We ran rev-vdW-DF2 on r2SCAN+rVV10 geometries on one triplet O2 molecule in amorphous Al3O3N (at one cell's lowest site, centred 2.15 Å from the nearest atom of the undisturbed glass, closest contact O to Al 1.95 Å) (remark: not checked against measurements; a learned potential made the glass; bonds of the glass change; the search can miss sites where the gas takes an electron or reacts; the gas is partly an ion, which semilocal DFT favours; some of the gas's spin passes to the glass) and found that its dissolution energy (referenced to the free gas, negative if favorable) is 1.22 eV.
We ran optB86b-vdW on r2SCAN geometries on the Pd_Mo defect in MoC (molybdenum monocarbide) (P-6m2) (chemical potentials bounded by the elemental phases or spontaneous vacancy formation, competing compounds not considered) (remark: not checked against measurements) and found that its defect formation energy of dissolved Pd, Mo-rich chemical potentials, bulk Pd reference is 3.17 eV and its defect formation energy of dissolved Pd, C-rich chemical potentials, bulk Pd reference is 2.72 eV.
We ran PBEsol on rescaled r2SCAN geometries on Cl trapped at a vacancy of N in NbN (P-6m2) (Cl next to 6 Nb and 8 N, including the vacancy's formation, Cl taken from Cl2 gas, removed N referred to the pure element) (remark: not checked against measurements) and found that its solution energy E_sol excluding zero-point energy is 4.31 eV and its E_sol incl. r2SCAN ZPE is 4.37 eV.
We ran optB86b-vdW on r2SCAN geometries on the Cd_N defect in niobium nitride Nb₄N₃ (I4/mmm) (most stable of the symmetry-inequivalent sites, chemical-potential limits from the pure elements or the onset of spontaneous vacancies, other compounds neglected) (remark: not checked against measurements) and found that its defect formation energy of dissolved Cd, Nb-rich chemical potentials, bulk Cd reference is 6.81 eV and its defect formation energy of dissolved Cd, N-rich chemical potentials, bulk Cd reference is 9.49 eV.
We ran RPBE on r2SCAN geometries on the Mnᵢ defect in TiSi₂ (titanium disilicide) (Cmcm) (remark: not checked against measurements) and found that its solution energy of Mn relative to bulk Mn is 0.59 eV.
When the Hf_Ti defect in Ti₃SiC₂ (titanium silicon carbide) (P6₃/mmc) (lowest-energy inequivalent site) is calculated with PBEsol on r2SCAN geometries (remark: not checked against measurements), the solution energy of Hf relative to bulk Hf and bulk Ti is 0.27 eV.
We ran r2SCAN+rVV10 on r2SCAN geometries on interstitial In in amorphous Zn₂SiO₄ (charge state +1, EF at midgap, averaged over the lowest-energy site of each cell) (remark: not checked against measurements; a learned potential made the glass) and found that its E_sol (ref. bulk In) is -0.58 eV and its dissolution energy with respect to a free In atom is -3.23 eV.
We ran PBEsol on rescaled r2SCAN geometries on the Fᵢ defect in intermetallic Ni₂Al₃ (P-3m1) (most stable site, F next to 2 Al, host Ni displaced off the lattice sites, F taken from HF with release of H₂) (remark: not checked against measurements) and found that its solution energy E_sol excluding zero-point energy is 0.41 eV and its E_sol incl. r2SCAN ZPE is 0.35 eV.
We ran RPBE on rescaled r2SCAN geometries on interstitial B in Ta2N (P-31m) (most stable site, B taken from B2H6 with release of H2) (remark: not checked against measurements; the lowest interstitial has a host atom off its site, which may take a high barrier to reach; in the undisturbed crystal it would dissolve less, bind to vacancies more strongly and perhaps move faster) and found that its solution energy E_sol excluding zero-point energy is 0.31 eV and its E_sol incl. r2SCAN ZPE is 0.02 eV.
When the Pd_Al defect in titanium aluminum nitride TiAlN₂ (I4₁/amd) (chemically ordered alloy) is calculated with PBEsol on r2SCAN geometries (remark: not checked against measurements), the solution energy of Pd relative to bulk Pd and bulk Al is 4.78 eV.
When an extra Rh atom in organosilicate glass (SiCOH) with one methyl group to three Si (charge state -1, EF at midgap, averaged over the lowest-energy site of each cell) is calculated with DFT (r2SCAN) (remark: not checked against measurements; the glass is a bond-switching model), the E_sol (ref. bulk Rh) is 4.70 eV and the dissolution energy with respect to a free Rh atom is -0.70 eV.
We ran r2SCAN on r2SCAN+rVV10 geometries on one triplet O2 molecule in hydrogenated silicon-rich silicon nitride (SRN, a-SiN:H, H atomic fraction 13%) represented by Si₅₂N₅₆H₁₆ (site of lowest insertion energy in one supercell, nearest atom of the unperturbed glass 2.57 Å from its center, tightest contact O–H 2.53 Å) (remark: not checked against measurements; the glass is a bond-switching model; the search can miss sites where the gas takes an electron or reacts) and found that its dissolution energy (referenced to the free gas, negative if favorable) is -0.01 eV.
When the Ge_Ir defect in IrO₂ (iridium oxide) (P4₂/mnm) is calculated with RPBE on r2SCAN geometries (remark: not checked against measurements), the solution energy of Ge relative to bulk Ge and bulk Ir is -1.99 eV.
When O bound to the C vacancy in VC (vanadium carbide) (Fm-3m) (oxygen absorbed from gaseous O₂ at a site bordered by 6 V, counting the cost of creating the vacancy by moving one C to its elemental phase) is calculated with DFT (r2SCAN) (remark: not checked against measurements; run without spin, though r2SCAN would give the crystal moments), the solution energy E_sol excluding zero-point energy is -3.39 eV and the zero-point-corrected energy of solution ΔE_sol is -3.38 eV.
We ran PBEsol on r2SCAN geometries on an extra Rh atom in amorphous Ta3N5 (charge +3, Fermi level at mid-gap, mean over cells' lowest sites) (remark: not checked against measurements; a learned potential made the glass) and found that its E_sol (ref. bulk Rh) is -0.54 eV and its dissolution energy with respect to a free Rh atom is -7.22 eV.
We ran PBEsol on r2SCAN geometries on the Ptᵢ defect in Nb₂N (diniobium nitride) (P-31m) (remark: not checked against measurements; a lower, disordered structure isn't counted) and found that its solution energy of Pt relative to bulk Pt is 5.71 eV.
When the Cd_Al defect in AuAl₂ (purple plague) (Fm-3m) is calculated with PBEsol on r2SCAN geometries (remark: not checked against measurements), the solution energy of Cd relative to bulk Cd and bulk Al is 0.73 eV.
We ran DFT (r2SCAN) on the Reᵢ defect in Ni₂Si (dinickel silicide) (Pnma) (remark: not checked against measurements; it pushes an atom of Ni off its site) and found that its solution energy of Re relative to bulk Re is 4.01 eV.
When one Kr atom in SnO₂ in the amorphous state (site of lowest insertion energy in one supercell, nearest atom of the unperturbed glass 1.86 Å from its center, tightest contact Kr–O 2.63 Å) is calculated with r2SCAN+rVV10 (remark: not checked against measurements; a learned potential made the glass), the dissolution energy (referenced to the free gas, negative if favorable) is 3.06 eV and the ZPE correction to the solution energy is 0.03 eV.
We ran DFT (r2SCAN) on the Cd_Si defect in RhSi (rhodium silicide) (Pnma) (chemical potentials bounded by the elemental phases or spontaneous vacancy formation, competing compounds not considered) (remark: not checked against measurements) and found that its defect formation energy of dissolved Cd, Rh-rich chemical potentials, bulk Cd reference is 0.99 eV and its defect formation energy of dissolved Cd, Si-rich chemical potentials, bulk Cd reference is 2.69 eV.
We ran optB86b-vdW on r2SCAN geometries on the Zn_Nb defect in NbC (niobium carbide) (Fm-3m) (remark: not checked against measurements) and found that its solution energy of Zn relative to bulk Zn and bulk Nb is 4.00 eV.
We ran r2SCAN+rVV10 on rescaled r2SCAN geometries on Br bound to the Si vacancy in IrSi (iridium monosilicide) (Pnma) (Br with 6 Ir and 4 Si neighbors, incl. vacancy formation, μ_Br from HBr with H₂ released, μ_Si from pure Si) (remark: not checked against measurements) and found that its solution energy E_sol excluding zero-point energy is 4.46 eV and its E_sol incl. r2SCAN ZPE is 4.46 eV.
When Cl trapped at a vacancy of Ti in TiB2 (P6/mmm) (Cl next to 6 B and 2 Ti, including the vacancy's formation, Cl taken from HCl with release of H2, removed Ti referred to the pure element) is calculated with r2SCAN+rVV10 on rescaled r2SCAN geometries (remark: not checked against measurements), the solution energy E_sol excluding zero-point energy is 11.30 eV and the E_sol incl. r2SCAN ZPE is 11.30 eV.
We ran PBEsol on rescaled r2SCAN geometries on interstitial N in VSi2 (P6222) (most stable site, N next to 2 Si and 3 V, N taken from N2 gas) (remark: not checked against measurements) and found that its solution energy E_sol excluding zero-point energy is 1.60 eV and its E_sol incl. r2SCAN ZPE is 1.64 eV.
We ran r2SCAN+rVV10 on r2SCAN geometries on interstitial Ir in amorphous HfAl₂O₅ (charge state +2, EF at midgap, averaged over the lowest-energy site of each cell) (remark: not checked against measurements; a learned potential made the glass; the glass settled further in some cells) and found that its E_sol (ref. bulk Ir) is 3.28 eV and its dissolution energy with respect to a free Ir atom is -4.29 eV.
When one triplet O2 molecule in HfAl₂O₅ in the amorphous state (at the minimum-energy site of one simulation cell, centre 2.04 Å from the closest atom of the guest-free glass, closest contact O···O = 2.21 Å) is calculated with PBE0-D3(BJ) on r2SCAN+rVV10 geometries (remark: not checked against measurements; a learned potential made the glass; bonds of the glass change; the search can miss sites where the gas takes an electron or reacts; the gas is partly an ion, which semilocal DFT favours; some of the gas's spin passes to the glass), the dissolution energy (referenced to the free gas, negative if favorable) is 1.98 eV.
When the Ca_Si defect in RuSi (ruthenium monosilicide) (Pm-3m) (chemical potentials bounded by the elemental phases or spontaneous vacancy formation, competing compounds not considered) is calculated with PBEsol on r2SCAN geometries (remark: not checked against measurements; may not be converged with the cell's size), the defect formation energy of dissolved Ca, Ru-rich chemical potentials, bulk Ca reference is 0.55 eV and the defect formation energy of dissolved Ca, Si-rich chemical potentials, bulk Ca reference is 1.47 eV.
When the Inᵢ defect in TaN (tantalum nitride) (P-62m) is calculated with DFT (r2SCAN) (remark: not checked against measurements; may not be converged with the cell's size; it pushes an atom of N off its site), the solution energy of In relative to bulk In is 12.03 eV.
When the Nb_Ti defect in TiN (titanium nitride) (Fm-3m) (chemical potentials bounded by the elemental phases or spontaneous vacancy formation, competing compounds not considered) is calculated with DFT (r2SCAN) (remark: not checked against measurements), the defect formation energy of dissolved Nb, Ti-rich chemical potentials, bulk Nb reference is 0.80 eV and the defect formation energy of dissolved Nb, N-rich chemical potentials, bulk Nb reference is -1.42 eV.
When interstitial P in amorphous W₅₀Si₂₀N₃₀ (atom relaxed after insertion at the largest voids, unweighted mean over sites) is calculated with RPBE on r2SCAN geometries (remark: not checked against measurements; a learned potential made the glass), the E_sol (ref. bulk P) is 0.20 eV.
We ran optB86b-vdW on r2SCAN geometries on Ir on V's site in V2N (P-31m) (rich limits set by the pure elements or spontaneous vacancies, ignoring other compounds) (remark: not checked against measurements) and found that its defect formation energy of dissolved Ir, V-rich chemical potentials, bulk Ir reference is 2.68 eV and its defect formation energy of dissolved Ir, N-rich chemical potentials, bulk Ir reference is 1.04 eV.
When the Snᵢ defect in HfN (hafnium nitride) (Fm-3m) is calculated with DFT (r2SCAN) (remark: not checked against measurements; it pushes an atom of N off its site), the solution energy of Sn relative to bulk Sn is 13.15 eV.